At the r2SCAN+rVV10 level, the ligand transfer Cl* + Hacac → acac* + HCl, which hands acac to a top Ga atom (originally bonded to 3 N and 2 Cl) on Cl-covered GaN(0001) having three Cl atoms for each four uppermost Ga (1.05 nm² cell) (remark: other bonds change too; the polar slab has an unscreened field) shows a Bader charge of the reacting Cl atom at the transition state of -0.36 e, a Bader charge of the reacting H atom at the transition state of 0.41 e and a Bader charge of the reacting O atom at the transition state of -1.27 e.